First-principles data

When a layer of C adatoms on the N-terminated ε-TaN(10-11) surface (1.12 nm² cell) is calculated with rev-vdW-DF2 (remark: lies above a mixture of thinner and denser layers in rev-vdW-DF2), the work function at an adsorbate density of 4.5 nm⁻² is 5.13 eV, the Bader net charge per adsorbed species (mean) at 4.5/nm² is -0.93 e, the work function at an adsorbate density of 5.4 nm⁻² is 5.39 eV and the Bader net charge per adsorbed species (mean) at 5.4/nm² is -0.77 e.
When pseudomorphic Os on monolayer MoS2 (3 monolayers) is calculated with r2SCAN+rVV10, the WF is 4.54 eV, the nearest-neighbour distance between first-layer atoms and substrate S atoms is 2.30 Å, the Bader atomic charge averaged over the first layer is 0.06 e, the absolute Hirshfeld spin moment per atom of the top layer is 0.00 μB and the d-band center of the topmost atomic layer (EF = 0) is -1.45 eV.
When pseudomorphic Cu on Pt(100) (3 monolayers) is calculated with r2SCAN+rVV10, the WF is 4.45 eV, the nearest-neighbour distance between first-layer atoms and substrate Pt atoms is 2.60 Å, the Bader atomic charge averaged over the first layer is 0.21 e, the absolute Hirshfeld spin moment per atom of the top layer is 0.00 μB and the d-band center of the topmost atomic layer (EF = 0) is -2.29 eV.
When an inhibitor layer of butyl(dimethylamino)dimethylsilane (bound by SiMe2(nBu)(NMe2) → SiC8H20N* + ½ H2) on bare Cu(111) (1.48 nm² cell, 0.7 molecules per nm²) is calculated with r2SCAN+rVV10, the electron work function is 3.93 eV.
When Ir adatoms on Ir(111) (1.03 nm² cell) is calculated with rev-vdW-DF2 (remark: lies above a mixture of thinner and denser layers in rev-vdW-DF2), the work function at an adsorbate density of 3.9 nm⁻² is 5.09 eV, the Bader net charge per adsorbed species (mean) at 3.9/nm² is -0.10 e, the work function at an adsorbate density of 5.8 nm⁻² is 5.23 eV, the Bader net charge per adsorbed species (mean) at 5.8/nm² is -0.06 e, the work function at an adsorbate density of 7.8 nm⁻² is 5.41 eV and the Bader net charge per adsorbed species (mean) at 7.8/nm² is -0.05 e.
We ran RPBE//r2SCAN+rVV10 on Mo(100) + 20.2 F/nm² (adsorbed on the bare surface) (0.79 nm² cell) (remark: a rebuilt layer, which a real surface needn't reach; r2SCAN+rVV10 missed its lab check on level shifts; r2SCAN+rVV10's magnetism here may be an artefact) and found that its WF is 6.05 eV and its work function change relative to the unmodified surface is 2.14 eV.
When CN-covered Ni/Si-terminated NiSi(010) (b < a < c setting) (1.16 nm² cell) is calculated with rev-vdW-DF2, the work function at an adsorbate density of 0.9 nm⁻² is 5.10 eV, the Bader net charge per adsorbed species (mean) at 0.9/nm² is -0.95 e, the work function at an adsorbate density of 5.2 nm⁻² is 5.47 eV, the Bader net charge per adsorbed species (mean) at 5.2/nm² is -0.92 e, the work function at an adsorbate density of 6.9 nm⁻² is 5.54 eV and the Bader net charge per adsorbed species (mean) at 6.9/nm² is -0.89 e.
We ran rev-vdW-DF2 on NH3 overlayer on W(110) (1.14 nm² cell) (remark: at best metastable in rev-vdW-DF2; the program warned about an electronic state) and found that its work function at an adsorbate density of 8.8 nm⁻² is 2.43 eV and its Bader net charge per adsorbed species (mean) at 8.8/nm² is -0.12 e.